Calculated properties

compound & symmetry & case & functional & remark & result \\
\hline
PtPdSi & P4/nmm & - & DFT (PBE) & - & calculated bandgap energy 0.00 eV \\
orthorhombic ScNbZr2F6 & Amm2, no. 38 & under 6 GPa & rVV10 & doubtful & d_min(Zr–first shell) 2.141 Å; distance from Zr to its farthest first-shell neighbor 2.424 Å \\